Simulation summary

## clean (110) facet of Mo, reaction Ru(EtCp)2 → Ru(EtCp)* + EtCp* (Ru(EtCp)2 = bis(ethylcyclopentadienyl)ruthenium) at a full inhibitor layer of butanethiol (bound by BuSH → C4H9S* + ½ H2; 5.9 per nm²), 1.54 nm² supercell, gas pressure 10 Pa
transition-state theory on r2SCAN+rVV10 results
remark: not checked against measurements; from a constrained structure, not a true saddle; the final products' energy is unknown; the inhibitors move aside, over an unknown barrier; with estimated vibrations
log10(r_net / s⁻¹) per site at 150 °C, competing reactions neglected: -91.0
log10(r_net / s⁻¹) per site at 250 °C, competing reactions neglected: -73.9
log10(r_net / s⁻¹) per site at 350 °C, competing reactions neglected: -62.2

## clean (0001) facet of Ru, reaction [C5H14NSi]* + Ru(dmpd)2 → dmpd* + [C5H14NSi]Ru(dmpd)* (Ru(dmpd)2 = bis(2,4-dimethylpentadienyl)ruthenium) at a full inhibitor layer of (dimethylamino)trimethylsilane (bound by SiMe3(NMe2) → SiC5H14N* + ½ H2; 1.9 per nm²), 1.57 nm² supercell, gas pressure 10 Pa
transition-state theory on rev-vdW-DF2//r2SCAN+rVV10 results
remark: not checked against measurements; from a constrained structure, not a true saddle; the final products' energy is unknown; with estimated vibrations
log10(r_net / s⁻¹) per site at 150 °C, competing reactions neglected: -40.7
log10(r_net / s⁻¹) per site at 250 °C, competing reactions neglected: -33.5
log10(r_net / s⁻¹) per site at 350 °C, competing reactions neglected: -28.5

## β-Si3N4(0001) with 6.0 OH and 6.0 NH per nm², reaction N-H* + butanal → N-(butanal·H)*, 1.50 nm² cell, gas at 10 Pa
transition-state theory on r2SCAN+rVV10 results
remark: this method missed its lab check on sticking probabilities; a lower path may exist; the product can fall back, so it assumes a further step that takes 1 s; the slab has a lower form; with estimated vibrations
log10(r_net / s⁻¹) per site at 150 °C, competing reactions neglected: -25.7
log10(r_net / s⁻¹) per site at 250 °C, competing reactions neglected: -23.6
log10(r_net / s⁻¹) per site at 350 °C, competing reactions neglected: -22.1
log10(r_net / s⁻¹) per site at 450 °C, competing reactions neglected: -21.0

## amorphous SiO2 with 4.1 OH per nm², reaction [C4H9O3P]H* + HfI4 → [C4H9O3P]HfI3* + HI at a full inhibitor layer of butylphosphonic acid (bound by BuPO3H2 + OH* → PC4H10O3* + H2O; 3.4 per nm²), 1.45 nm² cell, gas at 10 Pa
transition-state theory on ωB97M-V//r2SCAN+rVV10 results
remark: not checked against measurements; a chelated product may be lower; one patch of a glass that a learned potential made; the slab has a lower form; with estimated vibrations
log10(r_net / s⁻¹) per site at 150 °C, competing reactions neglected: 4.0
log10(r_net / s⁻¹) per site at 250 °C, competing reactions neglected: 3.9
log10(r_net / s⁻¹) per site at 350 °C, competing reactions neglected: 3.9